First-principles data

With PBEsol+SOC, we obtain for the (110) face of tetragonal MgTaRh$_2$ in P4/mmm, no. 123 (10.7 Å film) a calculated band gap of 0.00 eV.

With HSE06 hybrid DFT, we obtain for hexagonal MgPdGa in P$\bar{6}$2m, no. 189 a calculated band gap of 0.00 eV.

With OFR2, we obtain for Mn2Fe4MgZnN2 in I4/mmm a calculated band gap of 0.00 eV.

With r2SCAN meta-GGA, we obtain for monoclinic InGa$_3$AlP$_5$ in Cm, no. 8 a calculated band gap of 1.75 eV.

With HSEsol, we obtain for orthorhombic MgZn$_3$SeTe$_3$ in Pmm2, no. 25 a calculated band gap of 2.19 eV.

Calculations on the (100) surface of Hf2Co2In in P4/mbm (3.5 Å film) with HSE06 hybrid DFT yield a calculated band gap of 0.00 eV.

With MS-B86bl, we obtain for orthorhombic Rh$_8$FeCo in Cmmm, no. 65 a calculated band gap of 0.00 eV.

With DFT (PBEsol), we obtain for the (110) face of orthorhombic TaPt$_2$Si$_3$ in Pmc2$_1$, no. 26 (10.0 Å film) a calculated band gap of 0.00 eV.

With HSE06 hybrid DFT, we obtain for the (001) face of monoclinic LaAs$_2$ in P2$_1$/c, no. 14 (10.2 Å film) a calculated band gap of 0.73 eV.

Calculations on monoclinic TiPd$_2$ in C2/m, no. 12 with PBEsol+DMFT yield a calculated band gap of 0.00 eV.

Calculations on rhombohedral NaAgTeI$_6$ in R3, no. 146 with PBEsol+D3 yield a calculated band gap of 1.23 eV.

With PBEsol+DMFT, we obtain for tetragonal SrPdCuAsSb in P4/nmm, no. 129 a calculated band gap of 0.00 eV.